Relaxed structures from a DFT study of the reaction O-H* + ZrCp(NMe2)3 → O-Zr(C5H5)(NMe2)2* + HNMe2 (first ligand exchange) on hydroxylated monoclinic ZrO2(-111), with 2.3 terminal OH, 2.3 bridging OH and 2.3 H2O per nm²

They can include metastable forms and reference structures, such as a clean host or a free molecule. Learned potentials proposed many of the starting structures, and made any amorphous part.

A slab (H24O84Zr36), relaxed in r2SCAN+rVV10 with the first 54 atoms held:
144
Lattice="11.9703 0 0 -4.9808 11.1149 0 0 0 32.5" pbc="T T F"
H 5.86 0.413 6.001
H 0.212 4.119 6
H 6.529 7.819 6
H 2.756 1.686 6.136
H 9.077 5.382 6.142
H 3.428 9.094 6.138
O 3.111 2.58 6.241
H 2.304 3.185 6.204
O -2.541 6.278 6.242
H 8.622 6.88 6.203
O 3.781 9.988 6.242
H 2.974 10.592 6.203
O 6.649 0.411 6.551
O 0.999 4.117 6.552
O 7.317 7.815 6.551
H 7.423 2.475 6.791
H 1.771 6.178 6.792
H -3.879 9.885 6.791
O 7.936 3.178 7.227
O 2.284 6.882 7.227
O -3.366 10.587 7.227
O 10.723 0.509 7.805
O 5.073 4.215 7.805
O -0.578 7.92 7.805
O 4.259 0.51 7.94
O -1.391 4.214 7.941
O 4.928 7.92 7.941
Zr 9.599 2.321 8.351
Zr 3.822 2.596 8.441
Zr 3.948 6.026 8.35
Zr -1.828 6.301 8.441
Zr -1.702 9.731 8.35
Zr 4.492 10.006 8.441
O 8.315 0.715 8.514
O 2.665 4.42 8.515
O -2.986 8.125 8.513
Zr 6.312 0.16 8.612
O 1.773 2 8.566
Zr 0.662 3.864 8.612
O 8.094 5.704 8.568
Zr 6.982 7.569 8.612
O 2.442 9.41 8.565
Zr 0.514 0.441 8.912
Zr 6.834 4.146 8.912
Zr 1.183 7.85 8.912
O 5.869 2.146 9.228
O 0.219 5.851 9.228
O 6.539 9.556 9.228
O -0.573 2.288 9.497
O 5.747 5.994 9.497
O 0.096 9.698 9.497
O 8.567 3.174 9.825
O 2.917 6.88 9.825
O -2.733 10.584 9.825
O 3.771 2.893 10.494
O -1.879 6.599 10.494
O 4.441 10.304 10.494
O 6.674 0.197 10.879
O 1.024 3.902 10.879
O 7.344 7.608 10.879
O 0.222 0.334 11.048
O 6.541 4.039 11.048
O 0.891 7.744 11.048
Zr 5.516 2.042 11.401
Zr -0.134 5.747 11.401
Zr 6.186 9.452 11.401
O 4.249 0.457 11.66
Zr -0.256 2.344 11.661
O -1.401 4.162 11.66
Zr 6.064 6.049 11.66
O 4.919 7.867 11.66
Zr 0.414 9.754 11.66
O 9.736 1.735 11.839
Zr 8.588 3.556 11.846
O 4.086 5.44 11.839
Zr 2.938 7.261 11.846
O -1.564 9.145 11.84
Zr -2.712 10.965 11.846
Zr 8.471 0.149 12.078
Zr 2.821 3.854 12.078
Zr -2.83 7.559 12.078
O 1.788 1.858 12.449
O 8.108 5.563 12.449
O 2.458 9.268 12.449
O 7.31 1.997 12.611
O 1.66 5.702 12.612
O -3.991 9.407 12.612
O 4.569 3.003 12.986
O -1.082 6.709 12.986
O 5.238 10.414 12.986
O -0.25 2.696 13.691
O 6.07 6.402 13.69
O 0.419 10.106 13.691
O 8.911 3.607 14.003
O 3.261 7.313 14.003
O -2.39 11.018 14.003
O 8.116 0.043 14.239
O 2.466 3.747 14.238
O -3.184 7.452 14.238
Zr 1.501 1.75 14.591
Zr 7.821 5.456 14.591
Zr 2.171 9.16 14.59
O 0.248 0.187 14.942
Zr 7.671 2.023 14.867
O 6.567 3.892 14.939
Zr 2.02 5.727 14.867
O 0.917 7.597 14.941
Zr -3.63 9.432 14.867
O 5.664 1.468 14.956
Zr 4.514 3.301 15.033
O 0.013 5.173 14.954
Zr -1.136 7.006 15.033
O 6.332 8.879 14.955
Zr 5.184 10.711 15.033
Zr -1.272 3.579 15.163
Zr 5.048 7.284 15.162
Zr -0.602 10.989 15.162
O 9.72 1.676 15.553
O 4.069 5.382 15.553
O -1.581 9.086 15.554
O 3.262 1.687 15.693
O -2.388 5.392 15.693
O 3.931 9.097 15.693
O 0.404 2.731 16.272
O 6.724 6.435 16.271
O 1.073 10.139 16.272
H 0.916 3.443 16.698
H 7.236 7.146 16.698
H 1.586 10.847 16.701
O 7.322 1.744 16.926
O 1.671 5.437 16.924
O -3.98 9.143 16.925
O 5.218 3.299 17.244
O -0.432 7.002 17.244
O 5.887 10.706 17.244
H 6.02 2.689 17.278
H 0.368 6.391 17.279
H 6.687 10.095 17.279
H 11.231 0.481 17.353
H 5.581 4.189 17.351
H -0.069 7.892 17.352
H 8.109 1.738 17.478
H 2.46 5.428 17.475
H -3.191 9.135 17.475

A slab (H24O84Zr36), relaxed in r2SCAN+rVV10 with the first 54 atoms held:
144
Lattice="11.9703 0 0 -4.9808 11.1149 0 0 0 32.5" pbc="T T F"
H 5.86 0.413 6.001
H 0.212 4.119 6
H 6.529 7.819 6
H 2.756 1.686 6.136
H 9.077 5.382 6.142
H 3.428 9.094 6.138
O 3.111 2.58 6.241
H 2.304 3.185 6.204
O -2.541 6.278 6.242
H 8.622 6.88 6.203
O 3.781 9.988 6.242
H 2.974 10.592 6.203
O 6.649 0.411 6.551
O 0.999 4.117 6.552
O 7.317 7.815 6.551
H 7.423 2.475 6.791
H 1.771 6.178 6.792
H -3.879 9.885 6.791
O 7.936 3.178 7.227
O 2.284 6.882 7.227
O -3.366 10.587 7.227
O 10.723 0.509 7.805
O 5.073 4.215 7.805
O -0.578 7.92 7.805
O 4.259 0.51 7.94
O -1.391 4.214 7.941
O 4.928 7.92 7.941
Zr 9.599 2.321 8.351
Zr 3.822 2.596 8.441
Zr 3.948 6.026 8.35
Zr -1.828 6.301 8.441
Zr -1.702 9.731 8.35
Zr 4.492 10.006 8.441
O 8.315 0.715 8.514
O 2.665 4.42 8.515
O -2.986 8.125 8.513
Zr 6.312 0.16 8.612
O 1.773 2 8.566
Zr 0.662 3.864 8.612
O 8.094 5.704 8.568
Zr 6.982 7.569 8.612
O 2.442 9.41 8.565
Zr 0.514 0.441 8.912
Zr 6.834 4.146 8.912
Zr 1.183 7.85 8.912
O 5.869 2.146 9.228
O 0.219 5.851 9.228
O 6.539 9.556 9.228
O -0.573 2.288 9.497
O 5.747 5.994 9.497
O 0.096 9.698 9.497
O 8.567 3.174 9.825
O 2.917 6.88 9.825
O -2.733 10.584 9.825
O 3.77 2.889 10.497
O -1.881 6.594 10.495
O 4.44 10.301 10.493
O 6.672 0.199 10.879
O 1.022 3.902 10.88
O 7.344 7.606 10.881
O 0.222 0.334 11.047
O 6.542 4.039 11.048
O 0.89 7.741 11.048
Zr 5.515 2.042 11.404
Zr -0.134 5.746 11.401
Zr 6.186 9.452 11.401
O 4.25 0.457 11.67
Zr -0.257 2.343 11.661
O -1.402 4.162 11.668
Zr 6.064 6.048 11.662
O 4.921 7.867 11.667
Zr 0.414 9.751 11.656
O 9.734 1.737 11.836
Zr 8.587 3.558 11.847
O 4.084 5.439 11.831
Zr 2.939 7.259 11.846
O -1.567 9.144 11.834
Zr -2.713 10.965 11.844
Zr 8.471 0.149 12.076
Zr 2.821 3.853 12.081
Zr -2.83 7.556 12.079
O 2.459 9.267 12.444
O 1.786 1.857 12.451
O 8.104 5.561 12.458
O 7.309 1.999 12.614
O 1.66 5.699 12.613
O -3.99 9.408 12.611
O 4.575 3.017 12.991
O -1.079 6.711 12.985
O 5.241 10.421 12.982
O -0.257 2.687 13.693
O 6.057 6.375 13.696
O 0.414 10.078 13.686
O 8.893 3.604 14.01
O 3.257 7.314 14.001
O -2.394 11.021 14.003
O 8.115 0.035 14.234
O 2.463 3.738 14.24
O -3.187 7.45 14.235
Zr 1.499 1.751 14.594
Zr 7.81 5.455 14.609
Zr 2.171 9.153 14.589
O 5.656 1.452 14.908
Zr 7.663 2.014 14.865
Zr 2.019 5.724 14.863
O 6.326 8.882 14.934
Zr -3.635 9.432 14.862
O 0.246 0.187 14.952
Zr 4.526 3.312 15.041
O 6.563 3.879 15.02
O 0.009 5.167 14.951
Zr -1.138 7.002 15.031
O 0.918 7.591 14.951
Zr 5.18 10.706 15.03
Zr -0.602 10.98 15.146
Zr -1.28 3.575 15.161
Zr 5.049 7.279 15.171
O 4.059 5.379 15.536
O 9.709 1.676 15.558
O -1.587 9.083 15.551
O 3.255 1.682 15.718
O -2.388 5.392 15.69
O 3.932 9.093 15.695
O 6.747 6.483 16.248
O 0.399 2.737 16.275
O 1.069 10.145 16.267
H 0.905 3.464 16.684
H 7.252 7.201 16.673
H 1.589 10.864 16.674
O 7.298 1.649 16.917
O 1.674 5.419 16.923
O -3.99 9.131 16.919
O -0.431 6.994 17.245
O 5.879 10.703 17.245
H 11.226 0.477 17.347
H 6.001 2.544 17.274
O 5.12 3.042 17.269
H 0.366 6.38 17.277
H -0.061 7.882 17.348
H 6.676 10.09 17.281
H 8.083 1.664 17.473
H 2.471 5.433 17.462
H -3.2 9.105 17.467
H 4.479 2.439 17.66

A slab (C9H40N2O84Zr37), relaxed in r2SCAN+rVV10 with the first 54 atoms held:
172
Lattice="11.9703 0 0 -4.9808 11.1149 0 0 0 32.5" pbc="T T F"
H 5.86 0.413 6.001
H 0.212 4.119 6
H 6.529 7.819 6
H 2.756 1.686 6.136
H 9.077 5.382 6.142
H 3.428 9.094 6.138
O 3.111 2.58 6.241
H 2.304 3.185 6.204
O -2.541 6.278 6.242
H 8.622 6.88 6.203
O 3.781 9.988 6.242
H 2.974 10.592 6.203
O 6.649 0.411 6.551
O 0.999 4.117 6.552
O 7.317 7.815 6.551
H 7.423 2.475 6.791
H 1.771 6.178 6.793
H -3.879 9.885 6.791
O 7.936 3.178 7.227
O 2.284 6.882 7.227
O -3.366 10.587 7.227
O 10.723 0.509 7.805
O 5.073 4.215 7.805
O -0.578 7.92 7.805
O 4.259 0.51 7.94
O -1.391 4.214 7.941
O 4.928 7.92 7.941
Zr 9.599 2.321 8.351
Zr 3.822 2.596 8.441
Zr 3.948 6.026 8.35
Zr -1.828 6.301 8.441
Zr -1.702 9.731 8.35
Zr 4.492 10.006 8.441
O 8.315 0.715 8.514
O 2.665 4.42 8.515
O -2.986 8.125 8.513
Zr 6.312 0.16 8.612
O 1.773 2 8.566
Zr 0.662 3.865 8.612
O 8.094 5.705 8.568
Zr 6.982 7.569 8.612
O 2.442 9.41 8.565
Zr 0.514 0.441 8.912
Zr 6.833 4.146 8.912
Zr 1.183 7.851 8.912
O 5.869 2.146 9.228
O 0.219 5.851 9.228
O 6.539 9.556 9.228
O -0.573 2.288 9.497
O 5.747 5.994 9.497
O 0.096 9.698 9.497
O 8.567 3.174 9.825
O 2.917 6.88 9.825
O -2.733 10.584 9.825
O 3.776 2.908 10.495
O -1.875 6.607 10.491
O 4.444 10.313 10.494
O 6.678 0.204 10.878
O 1.028 3.903 10.882
O 7.345 7.611 10.875
O 0.221 0.336 11.049
O 6.541 4.04 11.05
O 0.891 7.747 11.049
Zr 5.511 2.045 11.403
Zr -0.13 5.748 11.4
Zr 6.187 9.453 11.399
O 4.244 0.454 11.625
O -1.402 4.163 11.644
O 4.914 7.87 11.639
Zr -0.255 2.347 11.66
Zr 6.064 6.053 11.659
Zr 0.416 9.76 11.657
O 9.736 1.739 11.85
Zr 8.59 3.562 11.842
Zr 2.937 7.27 11.849
Zr -2.71 10.968 11.846
O 4.093 5.441 11.866
O -1.557 9.146 11.859
Zr 8.47 0.149 12.078
Zr 2.829 3.85 12.088
Zr -2.83 7.56 12.074
O 1.789 1.861 12.447
O 8.111 5.568 12.441
O 2.452 9.28 12.448
O 7.307 2.001 12.62
O 1.663 5.703 12.611
O -3.991 9.408 12.609
O 4.553 2.949 13.001
O -1.092 6.689 12.983
O 5.234 10.404 12.989
O -0.241 2.717 13.689
O 6.093 6.457 13.678
O 0.442 10.182 13.685
O 8.924 3.623 13.999
O 3.265 7.345 13.998
O -2.38 11.023 13.997
O 8.123 0.063 14.246
O -3.182 7.458 14.235
O 2.469 3.756 14.255
Zr 1.515 1.757 14.584
Zr 7.823 5.471 14.582
Zr 2.168 9.185 14.606
Zr 7.666 2.053 14.838
O 6.544 3.92 14.832
O 0.253 0.2 14.921
Zr 2.026 5.747 14.856
O 0.907 7.602 14.871
Zr -3.623 9.442 14.859
O 0.018 5.18 14.979
Zr -1.136 7.012 15.026
O 6.341 8.897 14.976
Zr 5.193 10.72 15.033
O 5.71 1.485 15.113
Zr 4.524 3.321 15.072
Zr -1.264 3.591 15.161
Zr 5.048 7.304 15.151
Zr -0.592 10.987 15.177
O 4.075 5.42 15.517
O -1.586 9.092 15.537
O 9.73 1.679 15.556
O 3.271 1.679 15.683
O -2.392 5.4 15.702
O 3.934 9.115 15.706
O 1.033 10.056 16.25
O 0.401 2.722 16.281
O 6.713 6.428 16.275
H 0.914 3.427 16.714
H 7.23 7.135 16.701
O 1.703 5.518 16.925
O -3.956 9.167 16.926
O 7.574 2.21 16.967
H 1.36 10.586 17.04
H 8.483 2.037 17.237
O 5.124 3.458 17.194
H 5.458 4.366 17.221
O -0.407 7.074 17.222
O 5.949 10.757 17.241
H 11.324 0.525 17.288
H 0.4 6.474 17.272
H -0.055 7.976 17.28
H 6.738 10.128 17.271
H 2.499 5.491 17.464
H -3.158 9.156 17.464
H 2.972 2.812 17.843
H 8.663 0.36 18.349
H 3.159 9.805 18.314
H 8.325 4.603 18.454
H 2.164 1.456 18.634
Zr 6.106 2.203 18.63
N 6.583 0.086 18.686
C 2.865 2.292 18.789
H 1.015 9.18 18.814
C 2.992 10.771 18.812
H -0.293 10.359 19.057
N 4.148 1.829 19.27
C 7.827 4.077 19.257
C 0.76 10.157 19.254
H 2.392 2.972 19.518
H 5.987 5.29 19.554
H 9.177 2.351 19.66
C 6.585 4.432 19.825
C 8.263 2.885 19.874
H 3.293 10.652 19.865
H 0.894 10.047 20.341
H 3.314 0.36 20.555
C 3.973 1.241 20.585
C 7.292 2.505 20.833
C 6.256 3.468 20.807
H 4.921 0.916 21.017
H 3.512 1.959 21.282
H 5.368 3.466 21.419
H 7.343 1.638 21.476

A slab (C9H40N2O84Zr37), relaxed in r2SCAN+rVV10 with the first 54 atoms held:
172
Lattice="11.9703 0 0 -4.9808 11.1149 0 0 0 32.5" pbc="T T F"
H 5.86 0.413 6.001
H 0.212 4.119 6
H 6.529 7.819 6
H 2.756 1.686 6.136
H 9.077 5.382 6.142
H 3.428 9.094 6.138
O 3.111 2.58 6.241
H 2.304 3.185 6.204
O -2.541 6.278 6.242
H 8.622 6.88 6.203
O 3.781 9.988 6.242
H 2.974 10.592 6.203
O 6.649 0.411 6.551
O 0.999 4.117 6.552
O 7.317 7.815 6.551
H 7.423 2.475 6.791
H 1.771 6.178 6.793
H -3.879 9.885 6.791
O 7.936 3.178 7.227
O 2.284 6.882 7.227
O -3.366 10.587 7.227
O 10.723 0.509 7.805
O 5.073 4.215 7.805
O -0.578 7.92 7.805
O 4.259 0.51 7.94
O -1.391 4.214 7.941
O 4.928 7.92 7.941
Zr 9.599 2.321 8.351
Zr 3.822 2.596 8.441
Zr 3.948 6.026 8.35
Zr -1.828 6.301 8.441
Zr -1.702 9.731 8.35
Zr 4.492 10.006 8.441
O 8.315 0.715 8.514
O 2.665 4.42 8.515
O -2.986 8.125 8.513
Zr 6.312 0.16 8.612
O 1.773 2 8.566
Zr 0.662 3.865 8.612
O 8.094 5.705 8.568
Zr 6.982 7.569 8.612
O 2.442 9.41 8.565
Zr 0.514 0.441 8.912
Zr 6.833 4.146 8.912
Zr 1.183 7.851 8.912
O 5.869 2.146 9.228
O 0.219 5.851 9.228
O 6.539 9.556 9.228
O -0.573 2.288 9.497
O 5.747 5.994 9.497
O 0.096 9.698 9.497
O 8.567 3.174 9.825
O 2.917 6.88 9.825
O -2.733 10.584 9.825
O 3.773 2.902 10.493
O -1.877 6.599 10.496
O 4.442 10.305 10.494
O 6.676 0.201 10.879
O 1.026 3.905 10.883
O 7.344 7.61 10.877
O 0.221 0.333 11.048
O 6.541 4.04 11.048
O 0.891 7.744 11.049
Zr 5.51 2.045 11.403
Zr -0.132 5.748 11.404
Zr 6.188 9.451 11.399
O 4.247 0.454 11.642
Zr -0.255 2.343 11.657
O -1.401 4.163 11.661
Zr 6.064 6.051 11.66
O 4.915 7.87 11.651
Zr 0.415 9.757 11.658
O 9.733 1.737 11.841
Zr 8.589 3.561 11.841
Zr 2.937 7.269 11.849
O -1.562 9.144 11.845
Zr -2.71 10.965 11.846
O 4.09 5.442 11.858
Zr 8.47 0.146 12.077
Zr 2.828 3.849 12.087
Zr -2.829 7.559 12.08
O 1.79 1.858 12.445
O 8.108 5.566 12.446
O 2.449 9.275 12.454
O 7.307 2.002 12.614
O 1.662 5.704 12.617
O -3.992 9.403 12.613
O 4.558 2.969 12.993
O -1.081 6.71 12.992
O 5.239 10.408 12.987
O -0.25 2.68 13.686
O 6.081 6.437 13.683
O 0.422 10.133 13.69
O 8.915 3.62 14
O 3.244 7.336 14.004
O -2.388 11.019 13.996
O 8.121 0.057 14.235
O -3.184 7.447 14.241
O 2.469 3.743 14.25
Zr 1.511 1.747 14.585
Zr 7.82 5.468 14.589
Zr 2.16 9.18 14.62
Zr 7.654 2.045 14.831
O 0.251 0.19 14.939
O 6.545 3.916 14.864
O 0.007 5.158 14.923
Zr 2.017 5.732 14.856
Zr -3.628 9.435 14.861
O 5.688 1.487 15.046
Zr -1.123 7.018 15.04
O 0.909 7.582 14.981
O 6.335 8.886 14.973
Zr 5.188 10.715 15.029
Zr 4.517 3.309 15.07
Zr -1.268 3.577 15.147
Zr 5.038 7.295 15.151
Zr -0.597 10.978 15.177
O 4.06 5.417 15.53
O -1.595 9.086 15.533
O 9.722 1.672 15.554
O 3.266 1.668 15.693
O -2.399 5.39 15.728
O 3.932 9.111 15.703
O 1.068 10.125 16.214
O 0.396 2.728 16.276
O 6.711 6.433 16.28
H 0.916 3.449 16.682
H 7.219 7.157 16.691
O 1.664 5.376 16.916
O -3.961 9.15 16.93
O 7.536 2.091 16.959
H 1.352 10.607 17.044
H 8.447 1.908 17.222
O 5.117 3.419 17.194
H 5.46 4.324 17.227
O 5.931 10.749 17.247
H 11.313 0.515 17.29
H 0.373 6.262 17.271
O -0.505 6.769 17.271
H 6.716 10.118 17.278
H 2.453 5.375 17.467
H -3.156 9.163 17.458
H -1.144 6.181 17.689
H 2.953 2.824 17.874
H 8.275 4.563 18.334
H 3.003 9.718 18.331
H 8.58 0.243 18.491
Zr 6.09 2.166 18.643
N 6.477 0.047 18.728
H 2.139 1.503 18.715
H 0.748 9.185 18.655
C 2.852 2.334 18.837
C 2.859 10.66 18.88
H -0.457 10.43 19.011
C 7.833 4.05 19.178
C 0.575 10.128 19.191
N 4.134 1.868 19.312
H 9.21 2.333 19.527
H 2.396 3.041 19.551
H 6.003 5.257 19.555
C 8.306 2.866 19.783
C 6.621 4.407 19.806
H 3.106 10.463 19.935
H 0.691 9.92 20.266
H 3.292 0.423 20.618
C 3.973 1.287 20.632
C 7.386 2.489 20.792
C 6.345 3.448 20.808
H 4.924 0.936 21.04
H 3.55 2.017 21.34
H 7.473 1.628 21.438
H 5.489 3.446 21.464

A slab (C9H40N2O84Zr37), relaxed in r2SCAN+rVV10 with the first 54 atoms held:
172
Lattice="11.9703 0 0 -4.9808 11.1149 0 0 0 32.5" pbc="T T F"
H 5.86 0.413 6.001
H 0.212 4.119 6
H 6.529 7.819 6
H 2.756 1.686 6.136
H 9.077 5.382 6.142
H 3.428 9.094 6.138
O 3.111 2.58 6.241
H 2.304 3.185 6.204
O -2.541 6.278 6.242
H 8.622 6.88 6.203
O 3.781 9.988 6.242
H 2.974 10.592 6.203
O 6.649 0.411 6.551
O 0.999 4.117 6.552
O 7.317 7.815 6.551
H 7.423 2.475 6.791
H 1.771 6.178 6.793
H -3.879 9.885 6.791
O 7.936 3.178 7.227
O 2.284 6.882 7.227
O -3.366 10.587 7.227
O 10.723 0.509 7.805
O 5.073 4.215 7.805
O -0.578 7.92 7.805
O 4.259 0.51 7.94
O -1.391 4.214 7.941
O 4.928 7.92 7.941
Zr 9.599 2.321 8.351
Zr 3.822 2.596 8.441
Zr 3.948 6.026 8.35
Zr -1.828 6.301 8.441
Zr -1.702 9.731 8.35
Zr 4.492 10.006 8.441
O 8.315 0.715 8.514
O 2.665 4.42 8.515
O -2.986 8.125 8.513
Zr 6.312 0.16 8.612
O 1.773 2 8.566
Zr 0.662 3.865 8.612
O 8.094 5.705 8.568
Zr 6.982 7.569 8.612
O 2.442 9.41 8.565
Zr 0.514 0.441 8.912
Zr 6.833 4.146 8.912
Zr 1.183 7.851 8.912
O 5.869 2.146 9.228
O 0.219 5.851 9.228
O 6.539 9.556 9.228
O -0.573 2.288 9.497
O 5.747 5.994 9.497
O 0.096 9.698 9.497
O 8.567 3.174 9.825
O 2.917 6.88 9.825
O -2.733 10.584 9.825
O 3.775 2.898 10.493
O -1.877 6.609 10.493
O 4.442 10.312 10.496
O 6.679 0.198 10.884
O 1.026 3.906 10.875
O 7.345 7.614 10.881
O 6.541 4.038 11.049
O 0.89 7.747 11.049
O 0.223 0.334 11.051
Zr 5.521 2.042 11.401
Zr -0.133 5.748 11.398
Zr 6.179 9.456 11.407
O 4.248 0.459 11.648
O -1.405 4.164 11.64
O 4.914 7.864 11.641
Zr -0.255 2.347 11.658
Zr 6.064 6.053 11.655
Zr 0.415 9.759 11.663
Zr 8.589 3.555 11.843
O 4.089 5.441 11.847
Zr 2.936 7.262 11.845
O -1.564 9.148 11.847
Zr -2.709 10.971 11.844
O 9.742 1.733 11.855
Zr 8.481 0.141 12.094
Zr 2.821 3.857 12.076
Zr -2.831 7.561 12.076
O 1.791 1.864 12.443
O 8.107 5.568 12.438
O 2.455 9.27 12.453
O 7.314 1.994 12.618
O 1.656 5.705 12.608
O -3.991 9.411 12.624
O 4.567 2.994 12.987
O -1.092 6.699 12.986
O 5.227 10.37 13
O -0.237 2.737 13.679
O 6.083 6.434 13.685
O 0.423 10.127 13.694
O 8.915 3.629 13.992
O 3.266 7.311 13.998
O -2.377 11.029 14.001
O 2.472 3.763 14.236
O -3.196 7.461 14.245
O 8.125 0.044 14.264
Zr 1.499 1.765 14.581
Zr 7.829 5.457 14.575
Zr 2.176 9.165 14.59
Zr -3.637 9.461 14.842
O 0.238 0.196 14.861
Zr 7.678 2.034 14.867
O 6.566 3.898 14.913
Zr 2.021 5.737 14.872
O 0.915 7.608 14.921
O 5.669 1.473 14.98
Zr 4.518 3.307 15.031
O 0.02 5.19 14.972
Zr -1.135 7.014 15.027
O 6.366 8.875 15.062
Zr 5.191 10.707 15.088
Zr -1.27 3.595 15.157
Zr 5.045 7.276 15.163
Zr -0.597 11 15.173
O 9.721 1.717 15.529
O -1.589 9.076 15.535
O 4.077 5.391 15.558
O 3.26 1.704 15.68
O -2.391 5.403 15.696
O 3.929 9.07 15.699
O 0.401 2.725 16.254
O 6.713 6.379 16.279
O 1.073 10.131 16.281
H 0.917 3.403 16.723
H 7.228 7.06 16.732
H 1.586 10.835 16.714
O 7.346 1.781 16.933
O 1.685 5.5 16.935
O -3.783 9.464 17.011
H 10.824 0.741 17.208
O 5.226 3.314 17.24
O -0.43 7.044 17.241
O 5.766 10.888 17.174
H 6.038 2.718 17.276
H 0.373 6.436 17.283
H -0.067 7.937 17.334
H -2.9 9.204 17.307
H 5.569 4.212 17.354
H 8.139 1.792 17.478
H 2.47 5.495 17.49
H -1.916 11.026 17.535
H 4.917 8.051 18.007
C -1.661 10.931 18.596
H -0.878 10.161 18.707
H 10.152 2.507 18.791
Zr 7.133 10.345 18.758
H 3.771 0.777 18.889
H 7.286 7.053 18.879
C 5.453 8.326 18.904
H 0.451 3.139 19.052
H 9.605 0.91 19.339
N -0.274 1.185 19.391
C 6.691 7.821 19.352
N -2.848 10.635 19.363
C 10.345 1.691 19.516
H 1.683 1.944 19.488
C 0.658 2.257 19.679
H 4.11 9.884 19.736
C 5.023 9.315 19.815
H 10.157 2.118 20.514
C 7.034 8.505 20.539
H 0.582 2.593 20.726
C 6 9.428 20.83
C -2.541 10.734 20.778
H 2.888 0.594 21.021
H 7.929 8.343 21.119
H -1.825 9.96 21.098
H -3.44 10.638 21.388
H 5.961 10.098 21.676

A slab (C9H40N2O84Zr37), relaxed in r2SCAN+rVV10 with the first 54 atoms held:
172
Lattice="11.9703 0 0 -4.9808 11.1149 0 0 0 32.5" pbc="T T F"
H 5.86 0.413 6.001
H 0.212 4.119 6
H 6.529 7.819 6
H 2.756 1.686 6.136
H 9.077 5.382 6.142
H 3.428 9.094 6.138
O 3.111 2.58 6.241
H 2.304 3.185 6.204
O -2.541 6.278 6.242
H 8.622 6.88 6.203
O 3.781 9.988 6.242
H 2.974 10.592 6.203
O 6.649 0.411 6.551
O 0.999 4.117 6.552
O 7.317 7.815 6.551
H 7.423 2.475 6.791
H 1.771 6.178 6.792
H -3.879 9.885 6.791
O 7.936 3.178 7.227
O 2.284 6.882 7.227
O -3.366 10.587 7.227
O 10.723 0.509 7.805
O 5.073 4.215 7.805
O -0.578 7.92 7.805
O 4.259 0.51 7.94
O -1.391 4.214 7.941
O 4.928 7.92 7.941
Zr 9.599 2.321 8.351
Zr 3.822 2.596 8.441
Zr 3.948 6.026 8.35
Zr -1.828 6.301 8.441
Zr -1.702 9.731 8.35
Zr 4.492 10.006 8.441
O 8.315 0.715 8.514
O 2.665 4.42 8.515
O -2.986 8.125 8.513
Zr 6.312 0.16 8.612
O 1.773 2 8.566
Zr 0.662 3.864 8.612
O 8.094 5.704 8.568
Zr 6.982 7.569 8.612
O 2.442 9.41 8.565
Zr 0.514 0.441 8.912
Zr 6.834 4.146 8.912
Zr 1.183 7.85 8.912
O 5.869 2.146 9.228
O 0.219 5.851 9.228
O 6.539 9.556 9.228
O -0.573 2.288 9.497
O 5.747 5.994 9.497
O 0.096 9.698 9.497
O 8.567 3.174 9.825
O 2.917 6.88 9.825
O -2.733 10.584 9.825
O 3.776 2.909 10.48
O -1.878 6.616 10.495
O 4.459 10.326 10.489
O 6.677 0.194 10.873
O 1.022 3.902 10.869
O 7.356 7.637 10.88
O 0.889 7.746 11.049
O 0.224 0.324 11.053
O 6.535 4.053 11.053
Zr 5.521 2.044 11.388
Zr -0.135 5.751 11.389
Zr 6.194 9.451 11.399
O 4.24 0.453 11.621
O -1.405 4.171 11.642
O 4.909 7.865 11.572
Zr 0.406 9.753 11.647
Zr -0.258 2.345 11.655
Zr 6.066 6.078 11.698
Zr -2.712 10.965 11.848
O 9.745 1.738 11.87
Zr 8.576 3.594 11.852
O 4.111 5.434 11.909
Zr 2.96 7.263 11.852
O -1.575 9.151 11.856
Zr 8.478 0.155 12.054
Zr 2.818 3.842 12.058
Zr -2.844 7.556 12.091
O 1.789 1.854 12.439
O 8.091 5.601 12.436
O 2.471 9.273 12.421
O 7.313 2.006 12.573
O 1.663 5.697 12.591
O -4.001 9.405 12.688
O 4.525 2.929 12.966
O -1.089 6.714 12.979
O 5.248 10.334 13.001
O -0.231 2.72 13.671
O 6.135 6.669 13.712
O 0.443 10.147 13.669
O 8.921 3.646 13.987
O 3.284 7.308 14.006
O -2.367 11.041 14.014
O 8.116 0.098 14.199
O 2.462 3.741 14.212
O -3.159 7.492 14.284
Zr 2.22 9.165 14.53
Zr 1.501 1.771 14.588
O 6.517 3.879 14.673
Zr 7.763 5.524 14.651
O 0.232 0.175 14.84
Zr 7.666 2.072 14.801
Zr 2.04 5.741 14.797
O 0.022 5.198 14.896
O 0.941 7.618 14.896
Zr -3.564 9.459 14.897
O 5.684 1.48 15.009
Zr 4.509 3.311 14.998
Zr -1.103 6.998 15.009
Zr 5.185 10.831 15.017
Zr -1.269 3.625 15.125
Zr -0.57 11.014 15.144
Zr 5.086 7.233 15.379
O 9.724 1.729 15.503
O 4.042 5.374 15.511
O 4.021 9.158 15.487
O -1.559 9.109 15.552
O 3.268 1.703 15.699
O -2.356 5.41 15.702
O 6.534 8.903 15.755
O 0.399 2.766 16.247
O 6.662 6.138 16.202
O 1.105 10.116 16.262
H 0.916 3.505 16.629
H 1.613 10.825 16.686
O 7.404 1.959 16.9
O 1.665 5.325 16.857
H 5.77 4.432 16.979
O 5.36 3.554 17.127
O -3.578 9.878 17.088
H 6.141 2.923 17.203
H 0.53 6.398 17.216
O -0.216 7.08 17.207
H 0.23 7.938 17.16
O 5.448 10.846 17.168
H -2.583 7.704 17.26
H 8.225 2.002 17.396
H 2.471 5.252 17.377
H 10.467 0.64 17.474
H -2.718 9.889 17.514
H 7.355 6.656 17.609
H 2.688 7.982 17.744
N 4.807 7.791 17.832
H 3.554 9.518 17.759
Zr 6.557 9.259 17.968
H -2.314 6.247 18.212
C -2.778 7.234 18.215
C 3.56 8.51 18.159
H 5.522 5.86 18.326
H 3.778 6.004 18.275
N 7.748 7.148 18.446
C 4.7 6.527 18.552
H -2.303 7.84 18.993
H -0.189 1.09 19.182
H 3.409 8.554 19.248
H 7.564 5.214 19.306
C 11.729 0.104 19.62
C 7.558 6.264 19.617
H 4.644 6.671 19.642
H -3.075 10.676 19.771
H 4.563 10.842 19.84
C -4.11 10.408 19.922
C 5.58 10.504 19.971
H 6.633 6.467 20.145
H 8.387 6.401 20.312
C 5.972 9.247 20.478
C 7.384 9.197 20.457
H 7.997 8.384 20.803
H 5.309 8.474 20.837
